When ZnGeTeO6 [P42nm] (temperature: 300, grain: 20) is calculated with Boltzmann equation in PET-MAD, on a structure that the potential relaxed and DFT didn't, the relative weight of the Wigner coherence term in κ_lat at 300 K (BTE with an ML interatomic potential) is 2.78 %, the Γ_4ph/Γ_total of heat-carrying modes (300 K, BTE, ML potential) is 4.5 %, the phonon mean free path at 50% cumulative lattice thermal conductivity at 300 K (BTE, machine-learning potential) is 59.5 nm, the a-axis lattice thermal conductivity at 300 K (BTE, machine-learned potential) is 14.58 W/(m·K), the MLIP-BTE κl ∥ b at 300 K is 14.58 W/(m·K) and the lattice thermal conductivity κL in the c direction at 300 K from the phonon BTE with a machine learning interatomic potential is 16.45 W/(m·K).

We ran Boltzmann equation in PET-MAD, on a structure that the potential relaxed and DFT didn't on As2Te2Se [P21/c] (temperature: 300) and found that its relative weight of the Wigner coherence term in κ_lat at 300 K (BTE with an ML interatomic potential) is 4.76 %, its Γ_4ph/Γ_total of heat-carrying modes (300 K, BTE, ML potential) is 7.8 %, its phonon mean free path at 50% cumulative lattice thermal conductivity at 300 K (BTE, machine-learning potential) is 20.6 nm, its a-axis lattice thermal conductivity at 300 K (BTE, machine-learned potential) is 2.31 W/(m·K), its MLIP-BTE κl ∥ b at 300 K is 0.46 W/(m·K) and its lattice thermal conductivity κL in the c direction at 300 K from the phonon BTE with a machine learning interatomic potential is 1.36 W/(m·K).